Calculated properties

At the DFT (r2SCAN) level, CaSnTeO6 (P312) shows a net moment of 0.00 μB per atom. At the r2SCAN+rVV10 level, CuGd₂NO₂ (Immm) shows a net moment of 0.00 μB per atom. At the r2SCAN+rVV10 level, Rb2PdPb5 (Cmcm) shows a net moment of 0.00 μB per atom. At the DFT (r2SCAN) level, HgPd₃Sr₂ (R-3m) shows a net moment of 0.00 μB per atom. At the DFT (r2SCAN) level, CaCu2Ge2 (I4/mmm) shows a net moment of 0.00 μB per atom. According to DFT (r2SCAN), germanium (P-6m2) has a net moment of 0.05 μB per atom. At the DFT (r2SCAN) level, ZrTi2Si6 (Cmcm) shows a net moment of 0.00 μB per atom. At the DFT (r2SCAN) level, CaPd₄RbTl₂ (P2/m) shows a net moment of 0.00 μB per atom.